Within DFT (LDA), Sn2SiGeO8 in Pmmm (remark: doubtful: it includes the strain energy of another functional's geometry) is found to have a formation energy referenced to the Pmmm phases of SnGeO4 and SnSiO4 of -1.717 meV/atom.